Computed values

r2SCAN+U gives tetragonal LiCoInF₆ (P4₂nm, tetragonal) a nearest neighbours (Co–F) of 2.02 Å, a nearest neighbours (Li–F) of 2.02 Å and a nearest neighbours (In–F) of 2.08 Å. r²SCAN predicts that orthorhombic EuAlF₅ (Immm, orthorhombic) has a nearest neighbours (Al–F) of 1.76 Å and a nearest neighbours (Eu–F) of 2.38 Å. r²SCAN predicts that orthorhombic LiY₂Ti₂O₅S₂ (Immm, orthorhombic) has a nearest neighbours (Ti–O) of 1.89 Å, a nearest neighbours (Li–O) of 1.96 Å, a nearest neighbours (Y–O) of 2.40 Å and a nearest neighbours (Ti–S) of 2.65 Å. r²SCAN gives triclinic BaIn₄ (P1̄, triclinic) a nearest neighbours (In–In) of 2.94 Å and a nearest neighbours (Ba–In) of 3.55 Å. r2SCAN+U predicts that monoclinic K₂Mn₂O₃ (P2₁/c, monoclinic) has a nearest neighbours (Mn–O) of 2.00 Å and a nearest neighbours (K–O) of 2.65 Å. r²SCAN predicts that orthorhombic SrZn₂AsN (Cmcm, orthorhombic) has a nearest neighbours (Zn–N) of 1.89 Å, a nearest neighbours (Zn–As) of 2.60 Å and a nearest neighbours (Sr–N) of 2.72 Å. r²SCAN predicts that monoclinic Mg₈NiCu₂ (C2/m, monoclinic) has a nearest neighbours (Mg–Ni) of 2.62 Å and a nearest neighbours (Mg–Cu) of 2.65 Å. r²SCAN gives orthorhombic Pd₇P (Aea2, orthorhombic) a nearest neighbours (Pd–P) of 2.29 Å. r²SCAN gives NaRhSeS (R3m) a nearest neighbours (Rh–S) of 2.43 Å, a nearest neighbours (Rh–Se) of 2.49 Å and a nearest neighbours (Na–S) of 2.87 Å. r²SCAN predicts that Rh5PdPt6 (Immm) has a nearest neighbours (Rh–Rh) of 2.71 Å, a nearest neighbours (Rh–Pt) of 2.72 Å and a nearest neighbours (Rh–Pd) of 2.76 Å. r²SCAN predicts that tetragonal CaScPt (P4/nmm, tetragonal) has a nearest neighbours (Sc–Pt) of 2.71 Å and a nearest neighbours (Ca–Pt) of 3.17 Å. r²SCAN gives tetragonal Ti₂CuH₂ (I4/mmm, tetragonal) a nearest neighbours (Ti–H) of 1.90 Å and a nearest neighbours (Ti–Cu) of 2.66 Å. r²SCAN gives cubic Ta₂MoFe (Fm3̄m, cubic) a nearest neighbours (Ta–Fe) of 2.72 Å and a nearest neighbours (Ta–Mo) of 2.72 Å. r²SCAN gives monoclinic Ca₂MgIr₂Sn₃ (Cm, monoclinic) a nearest neighbours (Ir–Sn) of 2.70 Å, a nearest neighbours (Mg–Ir) of 2.74 Å and a nearest neighbours (Ca–Ir) of 2.96 Å. r²SCAN gives rhombohedral LaRuPd₂Al₄ (R3̄m, rhombohedral) a nearest neighbours (Ru–Al) of 2.51 Å, a nearest neighbours (Pd–Al) of 2.55 Å and a nearest neighbours (La–Al) of 3.23 Å. r²SCAN predicts that monoclinic K₃NaZn₂Sn₂ (Pm, monoclinic) has a nearest neighbours (Zn–Sn) of 2.58 Å, a nearest neighbours (Na–Sn) of 3.46 Å, a nearest neighbours (K–Sn) of 3.54 Å, a nearest neighbours (K–Na) of 3.62 Å and a nearest neighbours (K–K) of 3.67 Å.